Simulation summary

(010) ordered Cd0.75Zn0.25S0.75Te0.25 surface [Cm, no. 8], 6.2 Å thick
functional: r²SCAN
CBM depth below vacuum: 3.70 eV